Calculated properties

WC run on A15 SnZr₃ (space group Pm3̄n) finished: density of states N(E) averaged over approximately EF ± 0.2 eV = 1.383 states/eV per atom
DFT (PBEsol) run on MoTi (space group Cmmm) finished: density of states N(E) averaged over approximately EF ± 0.2 eV = 1.186 states/eV per atom, ⟨vF⟩ = 4.473 10⁵ m/s
DFT (PBE) run on GeSiW (space group Cm), uniaxial strain ε = -1.2% along [100] finished: density of states N(E) averaged over approximately EF ± 0.2 eV = 0.142 states/eV per atom
revPBE run on ferrite (iron) finished: density of states N(E) averaged over approximately EF ± 0.2 eV = 0.950 states/eV per atom, ⟨vF⟩ = 4.008 10⁵ m/s, spin polarization near the Fermi level = 47.90 %, largest local magnetic moment (spin contribution) = 2.218 μ_B [experiment: ordered moment 2.2 μB (bcc, for Fe, 0 K, neutron diffraction)]
DFT (PBEsol) run on ordered PtSe₀.₅Te₀.₅, nanosheet finished: density of states N(E) averaged over approximately EF ± 0.2 eV = 0.576 states/eV per atom
DFT (PBEsol) run on rock-salt hafnium nitride (space group Fm3̄m), (111)-plane biaxial strain: +3.6% finished: density of states N(E) averaged over approximately EF ± 0.2 eV = 0.305 states/eV per atom, ⟨vF⟩ = 10.64 10⁵ m/s, mean in-plane stress (negative in compression) = 15.91 GPa
DFT (PBE) run on ordered Ge₀.₁₂₅Si₀.₈₇₅ (space group R3), applied [11̄00]–[0001] shear of +3.38% finished: density of states N(E) averaged over approximately EF ± 0.2 eV = 0.119 states/eV per atom
DFT (PBE) run on Zr3NbC4 (space group R-3m), -0.5% biaxial strain in the (0001) plane finished: density of states N(E) averaged over approximately EF ± 0.2 eV = 0.270 states/eV per atom, strain energy Es = 1.082 meV atom⁻¹, mean in-plane stress (negative in compression) = -2.607 GPa
DFT (PBE) run on Ag₂As₂Sr (space group I4/mmm) finished: density of states N(E) averaged over approximately EF ± 0.2 eV = 0.382 states/eV per atom
rev-vdW-DF2 run on ordered Sn₀.₂₅Ge₀.₇₅ (space group P3m1), applied [11̄00]–[0001] shear of +4.5% finished: density of states N(E) averaged over approximately EF ± 0.2 eV = 0.101 states/eV per atom, strain energy Es = 4.452 meV atom⁻¹, shear stress = 1.164 GPa
DFT (PBEsol) run on VCl (space group Fm-3m) (remark: not the ground state) finished: density of states N(E) averaged over approximately EF ± 0.2 eV = 1.236 states/eV per atom, ⟨vF⟩ = 3.250 10⁵ m/s, spin polarization near the Fermi level = 68.10 %, single-crystal elastic constant C11 = 105.0 GPa, single-crystal elastic constant C12 = 13.49 GPa, single-crystal elastic constant C44 = -19.24 GPa
vdW-DF-C09 run on La2AuAl3Si3 (space group Amm2), at 1 GPa finished: density of states N(E) averaged over approximately EF ± 0.2 eV = 0.517 states/eV per atom
DFT-LDA run on ordered Sn₀.₅Ge₀.₅N (space group I4̄2d), pressure: 6 GPa finished: density of states N(E) averaged over approximately EF ± 0.2 eV = 0.018 states/eV per atom
DFT (PBEsol) run on tantalum disulfide, nanosheet finished: density of states N(E) averaged over approximately EF ± 0.2 eV = 0.486 states/eV per atom
DFT (PBE) run on gallium arsenide (space group P6₃/mmc) finished: density of states N(E) averaged over approximately EF ± 0.2 eV = 0.417 states/eV per atom, ⟨vF⟩ = 8.868 10⁵ m/s
DFT (PBE) run on CuF₄In (space group R3̄m) (remark: doubtful) finished: density of states N(E) averaged over approximately EF ± 0.2 eV = 0.354 states/eV per atom, spin polarization near the Fermi level = -71.29 %
DFT (PBE) run on Hf2Zr3In (space group P-6m2) finished: density of states N(E) averaged over approximately EF ± 0.2 eV = 0.865 states/eV per atom
DFT (PBE) run on C₂In₂Mn₃Ru₃ (space group P4mm) finished: density of states N(E) averaged over approximately EF ± 0.2 eV = 0.562 states/eV per atom, spin polarization near the Fermi level = -24.37 %, largest local magnetic moment (spin contribution) = 2.989 μ_B
optB88-vdW run on N₄Ta₃W₃ (space group P4mm) finished: density of states N(E) averaged over approximately EF ± 0.2 eV = 0.300 states/eV per atom
DFT (PBE) run on Ni₃Pt (space group Pmmm), uniaxial ε_[010] = +2.4%, ε⊥ = 0 finished: density of states N(E) averaged over approximately EF ± 0.2 eV = 1.577 states/eV per atom, spin polarization near the Fermi level = -70.98 %, largest local magnetic moment (spin contribution) = 0.683 μ_B
DFT (PBE) run on Bi₂CrMnYb (space group P3m1) (remark: 4f moments left out) finished: density of states N(E) averaged over approximately EF ± 0.2 eV = 0.489 states/eV per atom, spin polarization near the Fermi level = -52.64 %, largest local magnetic moment (spin contribution) = 3.874 μ_B
DFT (PBE) run on ErGa₃ (space group Pm3̄m), pressure: 15 GPa (remark: doubtful: the run may have ended in a false, metastable or unconverged electronic or spin state) finished: density of states N(E) averaged over approximately EF ± 0.2 eV = 3.060 states/eV per atom, ⟨vF⟩ = 0.903 10⁵ m/s, spin polarization near the Fermi level = -91.97 %, largest local magnetic moment (spin contribution) = 2.604 μ_B
revPBE+SOC run on fcc palladium, (001)-plane biaxial strain: +1% finished: density of states N(E) averaged over approximately EF ± 0.2 eV = 2.048 states/eV per atom, ⟨vF⟩ = 2.898 10⁵ m/s
LDA (VWN) run on NbW₇ (space group Im3̄m) finished: density of states N(E) averaged over approximately EF ± 0.2 eV = 0.451 states/eV per atom
PBE+D3(BJ) run on Ti2VS2Se4 (space group P3m1) finished: density of states N(E) averaged over approximately EF ± 0.2 eV = 0.359 states/eV per atom, spin polarization near the Fermi level = 18.02 %, largest local magnetic moment (spin contribution) = 0.999 μ_B
DFT (PBE) run on ZrCu (space group Pm-3m), -1.5% biaxial strain in the (001) plane finished: density of states N(E) averaged over approximately EF ± 0.2 eV = 1.391 states/eV per atom, ⟨vF⟩ = 2.942 10⁵ m/s
DFT-LDA run on ordered Zr₀.₅Ti₀.₅Si (space group Pmn2₁), +1% equibiaxial strain in (001), other strain components zero finished: density of states N(E) averaged over approximately EF ± 0.2 eV = 0.296 states/eV per atom
DFT (PBE) run on C₂GePb₂ (space group R3m) finished: density of states N(E) averaged over approximately EF ± 0.2 eV = 0.345 states/eV per atom
DFT (PBE) run on CdGe₂La₂Pt (space group P6̄m2) (remark: doubtful) finished: density of states N(E) averaged over approximately EF ± 0.2 eV = 0.426 states/eV per atom
DFT (PBEsol) run on lanthanum dibromide, nanosheet, +4% in-plane biaxial strain finished: density of states N(E) averaged over approximately EF ± 0.2 eV = 1.580 states/eV per atom
DFT (PBE) run on Co₂IrNi (space group P3m1) finished: density of states N(E) averaged over approximately EF ± 0.2 eV = 1.305 states/eV per atom, spin polarization near the Fermi level = -24.73 %, largest local magnetic moment (spin contribution) = 1.742 μ_B
WC run on CoCuSi4 (space group R-3m), +4.5% biaxial strain in the (0001) plane finished: density of states N(E) averaged over approximately EF ± 0.2 eV = 0.311 states/eV per atom